With r2SCAN+rVV10, we obtain for the reaction RuCpEt(CO)2 → C9H9O2Ru* + H* (by C-H scission; RuCpEt(CO)2 = dicarbonyl(cyclopentadienyl)(ethyl)ruthenium) on bare Cu(111) slab (cell footprint 0.88 nm²) a transition-state Bader charge of the reacting Cu atom of 0.17 e, a transition-state Bader charge of the reacting C atom of -0.27 e and a transition-state Bader charge of the reacting H atom of -0.07 e.